## Cu3SbTeS3 (space group Cm)
DFT (LDA) results
density of electronic states g(E) within roughly 0.4 eV on either side of the Fermi level: 0.408 states/eV per atom

## In2Rh (space group I4/mcm)
PBEsol+DMFT results
long-time d-shell moment in the paramagnet (maximum over sites): 0.048 Bohr magnetons
largest equal-time local magnetic moment of any d shell: 1.141 Bohr magnetons
quasiparticle mass enhancement: 1.056